| Formula | System | Method | Remark | r(Rh···C) of the scissile bond in the transition structure [angstrom] | abs(ν_imag) at the TS, rigid slab [cm⁻¹] | net Bader charge of the adsorbate at the transition state [e] | ΔZPE‡ (forward) [eV] |
|---|---|---|---|---|---|---|---|
| reaction Rh(C2H4)2(acac)* → Rh(C2H4)(acac)* + C2H4* on Rh(111) precovered with 10.2 H per nm² | 1.57 nm² cell, acac: acetylacetonate | rev-vdW-DF2 | DFT didn't follow the whole path | 2.81 | 96 | 0.14 | -0.06 |